At the Boltzmann transport at a constant relaxation time (r2SCAN's bands fitted to HSE06's, with spin-orbit coupling) level, Na3As-type Na₃P (temperature: 600, bands: hse06, doping: 21) shows a peak power factor with electrons at 600 K for 10 fs of 3.9 μW/(cm K²), a peak power factor with electrons at 600 K for 10 fs along the best axis of 4.5 μW/(cm K²), a ratio of the best axis's peak power factor with electrons at 600 K to the worst axis's at that doping of 1.2, a Seebeck coefficient with 10²¹ holes per cm³ at 600 K from the bands alone of 183 μV/K, a conductivity mass with 10²¹ holes per cm³ at 600 K of 2.06 mₑ and a complexity factor with 10²¹ holes per cm³ at 600 K of 2.8.
According to Boltzmann transport at a constant relaxation time (r2SCAN's bands fitted to HSE06's, with spin-orbit coupling), Sc4O4Se3 in Amm2 has a peak power factor with electrons at 600 K for 10 fs of 54.0 μW/(cm K²), a peak power factor with electrons at 600 K for 10 fs along the best axis of 156.6 μW/(cm K²), a peak power factor with holes at 600 K for 10 fs of 73.1 μW/(cm K²), a peak power factor with holes at 600 K for 10 fs along the best axis of 186.8 μW/(cm K²), a conductivity mass with 10²¹ electrons per cm³ at 600 K of 0.26 mₑ and a Seebeck coefficient with 10²¹ electrons per cm³ at 600 K from the bands alone of -41 μV/K.
At the Boltzmann transport at a constant relaxation time (r2SCAN's bands fitted to HSE06's, with spin-orbit coupling) level, stannite Cu2ZnSiS4 in I-42m (temperature: 600, bands: hse06, doping: 21) shows a peak power factor with electrons at 600 K for 10 fs of 5.6 μW/(cm K²), a peak power factor with electrons at 600 K for 10 fs along the best axis of 6.1 μW/(cm K²), a ratio of the best axis's peak power factor with electrons at 600 K to the worst axis's at that doping of 1.3, a Seebeck coefficient with 10²¹ holes per cm³ at 600 K from the bands alone of 157 μV/K, a conductivity mass with 10²¹ holes per cm³ at 600 K of 1.41 mₑ and a complexity factor with 10²¹ holes per cm³ at 600 K of 3.5.
At the Boltzmann transport at a constant relaxation time (r2SCAN's bands fitted to HSE06's, with spin-orbit coupling) level, pyrite-type RuTe₂ (temperature: 600, bands: hse06, doping: 21) shows a peak power factor with electrons at 600 K for 10 fs of 5.9 μW/(cm K²), a peak power factor with electrons at 600 K for 10 fs along the best axis of 5.9 μW/(cm K²), a ratio of the best axis's peak power factor with electrons at 600 K to the worst axis's at that doping of 1.0, a Seebeck coefficient with 10²¹ holes per cm³ at 600 K from the bands alone of 168 μV/K, a conductivity mass with 10²¹ holes per cm³ at 600 K of 1.33 mₑ and a complexity factor with 10²¹ holes per cm³ at 600 K of 4.4.